Calculated properties

VCo (space group Pm-3m, No. 221) was studied in PBEsol+SOC, where its net moment equals 0.91 μB/atom. Within DFT-r2SCAN, CuFeI4 (space group I-4, No. 82) (remark: not the ground state) is found to have a net moment of 0.83 μB/atom. Within DFT-r2SCAN, Na2NiPd2 (space group C2/m, No. 12) is found to have a net moment of 0.26 μB/atom. Co2AlSi (space group P4/mmm) was studied in LAK, where its net moment equals 0.32 μB/atom. Within BLYP, Li2MnSnSe4 (space group I-4, No. 82) (under biaxial strain of -3% in the (001) plane) is found to have a net moment of 0.00 μB/atom. CrWPt2 (space group C2/m, No. 12) was studied in DFT-r2SCAN, where its net moment equals 0.65 μB/atom. Within DFT-r2SCAN, V2Se5 (space group C2/c, No. 15) is found to have a net moment of 0.57 μB/atom. Within DFT-r2SCAN, K2TiRuF6 (space group Fm-3m, No. 225) (remark: doubtful) is found to have a net moment of 0.20 μB/atom. Na2MnSnS4 (space group I-4) (on the lattice of Na2MnSnSe4) was studied in DFT-PBEsol, where its net moment equals 0.00 μB/atom. Within OFR2, NiLi7 (space group Fm-3m, No. 225) (constrained to the NiAg7 lattice) is found to have a net moment of 0.00 μB/atom. Within DFT (LDA), PbRuTeO6 (space group P312, No. 149) (under biaxial strain of +2% in the (0001) plane) is found to have a net moment of 0.22 μB/atom. Within optB86b-vdW, VPd2Zn (space group Fmmm, No. 69) is found to have a net moment of 0.00 μB/atom.